LaSc3S4 (Pm-3m), -1.5% biaxial strain in the (001) plane / MS2 / density of states within about 0.2 eV of the Fermi level: 0.539 states/eV per atom
C15 Laves phase BaPd$_{2}$ / DFT (LDA) / density of states within about 0.2 eV of the Fermi level: 0.241 states/eV per atom